Task: estimate the RPBE result for PdNi3Ge2Si2 (No. 6).
Answer: near-Fermi-level density of states (DOS, window half-width ≈ 0.2 eV) 0.339 states/eV per atom

Q: What does PBEsol give for bcc elemental chromium (remark: doubtful)?
A: The near-Fermi-level density of states (DOS, window half-width ≈ 0.2 eV) is 0.699 states/eV per atom and the mean Fermi velocity ⟨vF⟩ is 5.226 10⁵ m/s.